Calculated properties

We ran optB88-vdW//rev-vdW-DF2 on the reaction Al(C2H5)3* → Al(C2H5)2* + C2H5* on Al-terminated θ-CuAl2(001) precovered with 1.1 iPr-amd per nm² (1.83 nm² cell, iPr-amd: N,N'-diisopropylacetamidinate) (remark: the same calculation in rev-vdW-DF2 missed its lab check on clean surfaces' barriers; no saddle was found on the path) and found that its apparent activation energy along the proposed path, relative to the reactant in the gas phase is -1.28 eV.